Simulation summary

When ordered Ge0.5Si0.5O2 (space group P2_1/c, monoclinic) (uniaxial strain ε = -0.5% along [100]) is calculated with HSE06@PBE, the computed band gap Eg is 4.7 eV.

When PtCoSi (space group F-43m, cubic) is calculated with PBEsol, the volume per atom is 13 Å3/atom.

When NaAu3Se2 (space group P-3m1, trigonal) is calculated with PBE, the single-crystal elastic constant C44 is 4.86 GPa.

We ran PET-OMat-S (machine-learned potential) on GaYN2 (space group P-4m2, tetragonal) and found that its bulk modulus K is 120 GPa.

When WMo2N3 (space group P-3m1, trigonal) (under biaxial strain of +1.6% in the (0001) plane, other dimensions fixed) is calculated with PBEsol, the average nearest-neighbor distance is 2.178 Å, the minimum first-shell coordination distance d_min of Mo is 2.172 Å and the longest Mo bond length in the first coordination shell is 2.203 Å.

When ordered ScGa0.5Al0.5O3 (space group R3, rhombohedral) is calculated with MACE-MPA-0 (machine-learned potential), the GH is 87.38 GPa, the Young's modulus (Voigt–Reuss–Hill average) is 224.7 GPa, the single-crystal elastic constant C11 is 336.1 GPa, the single-crystal elastic constant C12 is 156.0 GPa, the single-crystal elastic constant C13 is 97.02 GPa and the single-crystal elastic constant C33 is 240.9 GPa.

We ran PBEsol on Co2Pd (space group P-3m1, trigonal) (under biaxial strain of -3% in the (0001) plane, other dimensions fixed) and found that its magnetic moment is 1.2 Bohr magnetons per atom.

When ordered Mg0.6Zn0.4O (space group I4/mmm, tetragonal) is calculated with PBE+D3(BJ), the harmonic average of the effective mass of holes over crystal directions is 0.855 m_e.

When ordered W0.8Mo0.2 (space group R-3m, rhombohedral) (under biaxial strain of -1% in the (0001) plane) is calculated with rSCAN, the near-Fermi-level density of states (DOS, window half-width ≈ 0.2 eV) is 0.419 states/eV per atom.

Experiment gives Mg3P2 (Ia-3) a formation enthalpy of -464.6 kJ/mol (298 K, relative to white phosphorus). We ran r2SCAN on Mg3P2 (space group P-3m1, trigonal) and found that its formation energy per atom is -0.8 eV/atom.

When Na2CdSnSe4 (space group C2/m, monoclinic) (under biaxial strain of -2.25% in the (010) plane) is calculated with LDA, the energy relative to the unstrained structure is 6.344 meV/atom and the ⟨σ∥⟩ (tension positive) is -2.039 GPa.

When GaAl5PAs5 (space group P3m1, trigonal) (under biaxial strain of -2.25% in the (0001) plane) is calculated with PBE, the lattice strain Δd/d0 of the (0001) planes is 2.042 %.

When Ga5AlN6 (space group Cm, monoclinic) (under biaxial strain of +3% in the (001) plane) is calculated with PBE+D3(BJ), the computed band gap Eg is 1.6 eV.

We ran PBEsol on D022 TaAl3 (space group I4/mmm, tetragonal) and found that its softest optical mode frequency at q = 0 (negative if unstable) is 162.3 cm^-1.

We ran LDA on VWO5 (space group Amm2, orthorhombic) and found that its volume per atom is 12 Å3/atom.

When ordered Ge0.9Sn0.1 (space group Imm2, orthorhombic) is calculated with GFN1-xTB (tight binding), the near-Fermi-level density of states (DOS, window half-width ≈ 0.2 eV) is 0.027 states/eV per atom, the GH is 31.44 GPa and the Young's modulus (Voigt–Reuss–Hill average) is 81.90 GPa.